Calculations on orthorhombic CaMgAgZn$_2$ [Imm2, no. 44] with r²SCAN yield a reflectance (450 nm) of 68 %, a reflectance (550 nm) of 80 %, a reflectance (633 nm) of 87 % and a reflectance (650 nm) of 87 %.